## bond-breaking step HCOOH* → COOH* + hydrogen adatom on molybdenum (110) with a preadsorbed CH$_{2}$CHCH$_{2}$ density of 2.7 nm⁻², 1.12 nm² cell
RPBE//rev-vdW-DF2 results
remark: any barrier to entering the layer is left out
energy of the transition state relative to the gas-phase reactant: -0.07 eV

## reaction Ir(MeCp)(chd)* → Ir(chd)* + (MeCp)* on Ir(111) precovered with 5.0 O per nm², 1.61 nm² cell, chd: 1,3-cyclohexadiene
optB88-vdW//rev-vdW-DF2 results
remark: the same calculation in rev-vdW-DF2 missed its lab check on clean surfaces' barriers; the barrier may be too high, as the path starts above the reactants' lowest state; any barrier to entering the layer is left out; DFT didn't follow the whole path
energy of the transition state relative to the gas-phase reactant: -0.79 eV

## reaction Rh(C2H4)2(Cp)* → Rh(C2H4)2* + (Cp)* on Rh(111)
RPBE//rev-vdW-DF2 results
remark: the path may rise further; only an estimate, as no saddle converged
energy of the transition state relative to the gas-phase reactant: 0.73 eV

## Ru(CO)$_{5}$(a) → Ru(CO)$_{4}$(a) + CO(a) on hydrogen-precovered ruthenium (0001) at 10.1 H nm⁻², 1.59 nm² cell
r2SCAN+rVV10//rev-vdW-DF2 results
remark: the same calculation in rev-vdW-DF2 missed its lab check on clean surfaces' barriers; the search may have missed a lower arrangement of the layer
energy of the transition state relative to the gas-phase reactant: -4.27 eV
energy of the transition state less that on the clean surface, both relative to the gas: 0.96 eV